First-principles data

V_O carrying 2 extra H atoms near the amorphous SiO2/orthorhombic Hf0.5Zr0.5O2(100) interface, orthorhombic Hf0.5Zr0.5O2 side, distance to interface 1 = 1.8 Å by HSE06 (remark: one site in one model; the passivant doesn't stay bonded at the defect; the defect moves or rebonds away from this site; this method missed its lab check) => thermodynamic transition level (+4/0) with respect to the valence band maximum of orthorhombic Hf0.5Zr0.5O2 3.56 eV
an O vacancy near the interface of orthorhombic Hf0.5Zr0.5O2(100) on amorphous Al2O3, 5.1 Å into the amorphous Al2O3 from interface 1, at a site bonded to 3 Al by r2SCAN (remark: one site in one model; a nearby site is lower; a lower state of another sort isn't counted; a lower structure may be missing; the same calculation in HSE06 missed its lab check) => thermodynamic transition level (+2/0) with respect to the valence band maximum of orthorhombic Hf0.5Zr0.5O2 3.68 eV